DFT results

Within r2SCAN meta-GGA, Ti10Mn8FeRu in I4/mmm (remark: doubtful) is found to have a density of states within about 0.4 eV of the Fermi level of 0.813 states/eV per atom, a spin polarisation near the Fermi level of -63.35 % and a largest spin moment on one atom of 2.156 μB.
Within r2SCAN meta-GGA, the yttrium cobalt aluminum boride Y$_{2}$Co$_{6}$Al$_{3}$B in P$\bar{6}$m2 (in the Y$_{2}$Ir$_{6}$Al$_{3}$B lattice) is found to have a density of states within about 0.4 eV of the Fermi level of 0.542 states/eV per atom, a spin polarisation near the Fermi level of 0.00 % and a largest spin moment on one atom of 1.567 μB.